Computed values

Compound  Space group  System  observed  Method  Remark  Result
CuGaAl4O8  F-43m  neutral O vacancy (next to 3 Al and 1 Ga), 28-atom cell  -  vdW-DF-cx  -  density of states within about 0.4 eV of the Fermi level 0.050 states/eV per atom
TiPdAlAs  Pmn21  -  -  SCAN  -  density of states within about 0.4 eV of the Fermi level 0.628 states/eV per atom
NbWCN  P3m1  Ta substituting for Nb, 25% Ta  -  GGA-PBE  -  density of states within about 0.4 eV of the Fermi level 0.261 states/eV per atom
orthorhombic TaW  Cmmm, no. 65  iron substituting for tungsten (FeW), x_Fe = 6.25%  -  GGA-PBEsol  -  density of states within about 0.4 eV of the Fermi level 0.680 states/eV per atom
Hf2Ti4C3N3  C2  -  -  r²SCAN  -  density of states within about 0.4 eV of the Fermi level 0.294 states/eV per atom
trigonal Co2NiPt  P3m1, no. 156  iron substituting for platinum (FePt), x_Fe = 25%  -  GGA-PBEsol  -  density of states within about 0.4 eV of the Fermi level 0.975 states/eV per atom; spin polarisation near the Fermi level -57.00 %; net spin moment of the cell 19.74 μB; largest spin moment on one atom 2.683 μB
rhombohedral CHfNTi  R3m, no. 160  sulfur substituting for carbon (SC), on 1 of 7 sublattice sites  -  r²SCAN  -  density of states within about 0.4 eV of the Fermi level 0.284 states/eV per atom
Mg2MoN2Cl  P-6m2  Bi substituting for Mo, 1 in 4  -  GGA-PBEsol  -  density of states within about 0.4 eV of the Fermi level 0.220 states/eV per atom
Ag6InSn  P4/mmm  As substituting for Sn, under +3% of biaxial strain in the (001) plane, 1 in 4  -  GGA-PBEsol  doubtful  density of states within about 0.4 eV of the Fermi level 0.267 states/eV per atom
orthorhombic MnPd2  Pnma, no. 62  -  ordered moment = 4 μB (orthorhombic, powder, for Mn, sample with 32 at% Mn, neutron diffraction)  WC  -  density of states within about 0.4 eV of the Fermi level 0.493 states/eV per atom; largest spin moment on one atom 3.972 μB
orthorhombic C5Nb2Si3  Imm2, no. 44  boron substituting for carbon (BC) (site 3 of 3), x_B = 20%  -  r²SCAN  -  density of states within about 0.4 eV of the Fermi level 0.346 states/eV per atom
trigonal PtSe6SnTi  P3m1, no. 156  arsenic substituting for selenium (AsSe) (site 1 of 6), on 1 of 24 sublattice sites  -  r2SCAN+rVV10  -  density of states within about 0.4 eV of the Fermi level 0.313 states/eV per atom
orthorhombic Al4TaTi  Amm2, no. 38  -  -  SCAN  -  density of states within about 0.4 eV of the Fermi level 0.406 states/eV per atom
tetragonal Pt5Rh3  I4/mmm, no. 139  -  -  GGA-PBEsol  -  density of states within about 0.4 eV of the Fermi level 1.572 states/eV per atom
hcp Ti  -  -  -  r²SCAN  -  density of states within about 0.4 eV of the Fermi level 1.067 states/eV per atom
Si2GeSn  P3m1  Bi substituting for Sn (next to 3 Ge and 1 Si), 12.5% Bi  -  r²SCAN  -  density of states within about 0.4 eV of the Fermi level 0.125 states/eV per atom
MoSi2-type Hf2Cu  I4/mmm  Zr substituting for Hf, under -0.8% of biaxial strain in the (001) plane, 5.56% Zr  -  GGA-PBEsol  -  density of states within about 0.4 eV of the Fermi level 0.590 states/eV per atom
trigonal NbSi2  P3_212, no. 153  neutral silicon vacancy defect (VSi), 27 atoms per supercell  -  GGA-PBEsol  doubtful: the average over energy may be far from the value at the Fermi level itself, and can even change the other way  density of states within about 0.4 eV of the Fermi level 0.351 states/eV per atom
TiMoS4  P-6m2  Se substituting for S (next to 3 Mo), 1 in 16  -  rev-vdW-DF2  -  density of states within about 0.4 eV of the Fermi level 0.233 states/eV per atom
hexagonal Au2Ba  P6/mmm, no. 191  neutral gold vacancy defect (VAu), 36 atoms per supercell  -  GGA-PBEsol  -  density of states within about 0.4 eV of the Fermi level 0.340 states/eV per atom
cubic AuBe  P2_13, no. 198  neutral boron interstitial (B_i), 32 atoms per supercell  -  GGA-PBEsol  -  density of states within about 0.4 eV of the Fermi level 0.147 states/eV per atom
tetragonal CdTi2  I4/mmm, no. 139  -  -  r²SCAN  -  density of states within about 0.4 eV of the Fermi level 0.665 states/eV per atom
orthorhombic AlHf3N  Cmcm, no. 63  -  -  r²SCAN  -  density of states within about 0.4 eV of the Fermi level 0.458 states/eV per atom
orthorhombic N3VW2  Amm2, no. 38  -  -  r2SCAN+SOC  -  density of states within about 0.4 eV of the Fermi level 0.480 states/eV per atom
Se2Ti  -  2D sheet  -  GGA-PBEsol  -  density of states within about 0.4 eV of the Fermi level 0.282 states/eV per atom
trigonal C2Cr3N4Ti3  P3m1, no. 156  manganese substituting for chromium (MnCr) (site 3 of 3), x_Mn = 11.1%  -  BLYP  doubtful  density of states within about 0.4 eV of the Fermi level 0.495 states/eV per atom; spin polarisation near the Fermi level 19.48 %; net spin moment of the cell 17.06 μB; largest spin moment on one atom 2.083 μB
hexagonal Mo7N8W  P-6m2, no. 187  boron substituting for nitrogen (BN) (site 4 of 4), x_B = 12.5%  -  GGA-PBEsol  doubtful: the average over energy may be far from the value at the Fermi level itself, and can even change the other way  density of states within about 0.4 eV of the Fermi level 0.363 states/eV per atom
NbWS3Se  P3m1  -  -  LDA (VWN)  doubtful  density of states within about 0.4 eV of the Fermi level 0.385 states/eV per atom
trigonal PtS2Se2Ti  P-3m1, no. 164  antimony substituting for platinum (SbPt), on 1 of 4 sublattice sites  -  r2SCAN+rVV10  doubtful  density of states within about 0.4 eV of the Fermi level 0.266 states/eV per atom
trigonal AgCuPt  P3m1, no. 156  gold substituting for platinum (AuPt), x_Au = 25%  -  r²SCAN  -  density of states within about 0.4 eV of the Fermi level 0.367 states/eV per atom
TiZrGeSi3  C222  -  -  r²SCAN  -  density of states within about 0.4 eV of the Fermi level 0.330 states/eV per atom
monoclinic Ge3Pt8Si5  Pm, no. 6  neutral silicon vacancy defect (VSi) (site 1 of 4), 32 atoms per supercell  -  GGA-PBE  -  density of states within about 0.4 eV of the Fermi level 0.266 states/eV per atom